Calculated properties

With DD-PBE0 on HSE06 geometries, we obtain for iridium substituting for aluminum in alpha-Al2O3 (charge +1, spin 1/2, about C3 symmetry, nucleus: Ir with 6 O at 1.97 to 1.99 Å, part of the defect and with the most spin) (remark: transition-metal guests' couplings missed their lab check; much of the isotropic part may be the PAW potential's error; the PAW potential made test molecules' isotropic parts too large; the orbital term is left out, and may be large; the isotropic part lacks core polarization) an isotropic ¹⁹³Ir hyperfine coupling a of -92.8 MHz. With DD-PBE0 on HSE06 geometries, we obtain for iridium substituting for aluminum in AlN (charge 0, spin 1, about C3v symmetry, nucleus: Ir with 4 N at 2.06 to 2.07 Å, part of the defect and with the most spin) (remark: transition-metal guests' couplings missed their lab check; much of the isotropic part may be the PAW potential's error; the PAW potential made test molecules' isotropic parts too large; the orbital term is left out, and may be large; the isotropic part lacks core polarization) an isotropic ¹⁹³Ir hyperfine coupling a of -66.8 MHz.